Computed values

Compound  System  Method  Remark  Result
substrate-free ZrO2 film 2 cation layers thick, cut parallel to the (001) plane of the tetragonal P42/nmc crystal  indexed with a = 3.6 Å, b = 3.6 Å, c = 5.2 Å, coverage of 2 H2O per 26 Å² on each surface  r²SCAN+rVV10  this method missed its lab check; the film left that phase as it relaxed, and what it became depends on the search  ΔE per adsorbed H2O with respect to the clean film (negative when adsorption is favored) -1.384 eV
unsupported 6-cation-layer (001) slab cleaved from ferroelectric o-HfO2 (Pca21)  polar axis along c, NH substituted for O, 2 per face per 26 Å² cell, face polarity as cut  r²SCAN+rVV10  not checked against measurements; the film left that phase as it relaxed, and what it became depends on the search; rough, as the bare film leaves this phase  reaction energy ΔE per replacement of O with NH on the pristine film, consuming NH3 and releasing H2O (negative if favourable) 1.048 eV
a free-standing (001) film of 6 cation layers cut from polar orthorhombic (Pca21) Hf0.5Zr0.5O2  polar axis c, Hf and Zr in alternate planes, with 4 H2O taken up on each face and 1 × (H⁺ taken off on the positive face and H⁺ added on the negative face) per 26 Å² cell  PBEsol on r²SCAN+rVV10 geometries  not checked against measurements; rough, as the bare film leaves this phase  H2O adsorption energy per cell relative to the bare film (negative = favorable) -8.815 eV